Simulation summary

* Ru2Rh2NiAl5 (space group P4mm), (110) surface, 6.3 Å film: DFT (r2SCAN) work function Φ 4.8 eV
* (100) In<sub>5</sub>Al surface (space group Cmmm, #65), 10.1 Å thin film: r²SCAN+SOC surface energy 0.3 J/m^2
* ordered Cd<sub>0.25</sub>Zn<sub>0.75</sub>S<sub>0.75</sub>Te<sub>0.25</sub> (space group R3m, #160), neutral interstitial Zn (Zn<sub>i</sub>), 32-atom supercell: DD-r²SCANH computed maximum gap around the Fermi energy 2.837 eV, computed occupied-unoccupied gap 2.837 eV
* ordered Cd<sub>0.8</sub>Hg<sub>0.2</sub>O (space group C2/m, #12), Cl on the O site (ClO) (next to 6 Cd), 1-in-15 replacement: hybrid DFT (HSE06) density of states within about 0.4 eV of the Fermi energy 0.039 states/eV per atom
* (100) ordered In<sub>0.4</sub>Ga<sub>0.6</sub>As<sub>0.4</sub>Sb<sub>0.6</sub> surface (space group Imm2, #44), 6.5 Å thin film: HISS (remark: doubtful: it includes the strain energy of another functional's geometry) surface energy 0.6 J/m^2
* (100) RhPd<sub>3</sub> surface (space group I4/mmm, #139), 5.8 Å thin film: PBEsol+DMFT max. long-lived d moment (PM state) 0.533 μ_B, largest instantaneous d-shell magnetic moment 1.356 μ_B, ratio of the quasiparticle effective mass to the band mass 1.438
* cubic CuCr<sub>2</sub>O<sub>4</sub>, Ni on the Cr site (NiCr), doped with 25% nickel: optB86b-vdW density of states within about 0.4 eV of the Fermi energy 0.588 states/eV per atom, spin polarization P close to the Fermi level 87.70 %, total spin moment per cell 8 μ_B, largest atomic spin magnetic moment 2.443 μ_B
* (001) Sc<sub>2</sub>CuSe surface (space group Cmcm, #63), 11.6 Å thin film: hybrid DFT (HSE06) density of states within about 0.2 eV of the Fermi energy 0.355 states/eV per atom
* BiSbSi3S9 (space group P63): hybrid DFT (HSE06) (remark: doubtful: the cell and its end members may not have kept one structure) energy of mixing ΔE<sub>mix</sub> (reference states: Bi<sub>2</sub>Si<sub>3</sub>S<sub>9</sub> and Sb<sub>2</sub>Si<sub>3</sub>S<sub>9</sub>, both in space group P63/m) 1.564 meV atom⁻¹
* HfTiNi2 (space group P21/m), (010) surface, 4.0 Å film: DFT (PBEsol) work function Φ 4.3 eV
* IrLi2Cl6 (space group R-3), 2D sheet, 1L: hybrid DFT (HSE06) net spin moment 0.1 Bohr magnetons per atom
* Ca<sub>3</sub>AsP<sub>2</sub> (space group P-62m, #189), neutral interstitial As (As<sub>i</sub>), 36-atom simulation cell, with respect to the elemental phases: hybrid DFT (HSE06) (remark: doubtful: it includes the strain energy of another functional's geometry) E<sub>form</sub> 1.6 eV
* Zr<sub>2</sub>AuGe<sub>2</sub> (space group P4/mbm, #127), Hf on the Zr site (HfZr), 1-in-12 replacement: hybrid DFT (HSE06) substitutional energy 0.4 eV
* (10-11) Pd<sub>2</sub>AuBi<sub>4</sub> surface (space group R-3m, #166), 7.8 Å thin film: DFT (LDA) (remark: doubtful: it includes the strain energy of another functional's geometry) surface energy 0.8 J/m^2
* (11-20) RbAgF<sub>2</sub> surface (space group R-3m, #166), 12.3 Å thin film: PBEsol+D3 E<sub>vac</sub> − E<sub>VBM</sub> 5.0 eV
* (110) ordered Nb<sub>2</sub>W<sub>2.5</sub>Mo<sub>0.5</sub> surface (space group P4/mmm, #123), 9.0 Å thin film: r²SCAN+SOC (remark: doubtful) density of states within about 0.2 eV of the Fermi energy 0.713 states/eV per atom